Computed values

La_Al point defect in a-Al2O3 sandwiched by Ru(0001) contacts, 4.1 angstrom from the electrode's outer atomic plane at interface no. 1, inside non-crystalline Al2O3, bonding partners 5 O, 10.5×10¹³ per square centimetre
functional: LAK
remark: one site in one model; the defect moves or rebonds away from this site; only its sign was checked against measurements
change in the barrier to electrons at the gate electrode (positive when the effective work function goes up): 0.28 eV